crystal  symmetry  theory  effective mass of electrons [m_e]
CsRbLi2Br4  Amm2  rSCAN  0.39